Calculated properties

| formula | case | functional | result |
|---|---|---|---|
| decomposition of AlH(CH₃)₂* to Al(CH₃)₂* + H* over Al/Ni-terminated NiAl(110) in the presence of coadsorbed PF₃ (3.2 nm⁻²) | slab area 0.94 × 10⁻¹⁴ cm² per cell | rev-vdW-DF2 | d(Al–H) at the transition state for the bond being cleaved 2.19 Å; ν_imag of the transition state (magnitude, slab frozen) 196 cm⁻¹; Bader charge on the adsorbate in the transition state (net) 0.27 e; ZPE correction to the forward barrier -0.06 eV |
| the reaction AlH3(N(CH3)3)* → AlH2(N(CH3)3)* + H* on Al/Cu-terminated η2-CuAl(001) (axes b < c < a) | - | rev-vdW-DF2 | d(Al–H) at the transition state for the bond being cleaved 2.69 Å; ν_imag of the transition state (magnitude, slab frozen) 377 cm⁻¹; ZPE correction to the forward barrier -0.07 eV |
| the reaction AlH(CH3)2* → Al(CH3)2* + H* on Al/Co-terminated CoAl(110) precovered with 6.6 CH3 per nm² | 0.91 nm² cell | rev-vdW-DF2 | d(Al–H) at the transition state for the bond being cleaved 2.29 Å; ν_imag of the transition state (magnitude, slab frozen) 399 cm⁻¹; Bader charge on the adsorbate in the transition state (net) 0.11 e; ZPE correction to the forward barrier -0.02 eV |